In2Au4AsBi [I4/mmm]; MVS (remark: doubtful); density of electronic states g(E) within roughly 0.2 eV on either side of the Fermi level 0.432 states/eV per atom
SnTiS2Te2 [P3m1]; HSE12s; computed Eg 0.0 eV